DFT results

When Hg2HfSe4 (I-4) is calculated with PET-OMAD-S (machine-learned potential), the shear modulus (Hill average) is 11.04 GPa, the Young's modulus (Hill average) is 28.66 GPa, the elastic constant C11 is 34.90 GPa, the elastic constant C12 is 19.54 GPa, the elastic constant C13 is 18.49 GPa and the elastic constant C33 is 30.81 GPa.